Computed values

the gas-phase oxidative addition Mo(C6H6)(CO)2 + HCl → MoH(C6H6)Cl(CO)2 | ωB97X-D3(BJ) (remark: the path may end in a higher isomer of the product) | r_Cl–H (broken bond, product geometry): 3.87 angstrom | Mayer bond index for the cleaved Cl-H bond in the product: 0.00 | distance between the newly bonded Mo and Cl atoms in the product: 2.46 angstrom | Mayer bond order of the product's new molybdenum–chlorine bond: 0.91 | distance between the newly bonded Mo and H atoms in the product: 1.69 angstrom | Mayer bond order of the product's new molybdenum–hydrogen bond: 0.80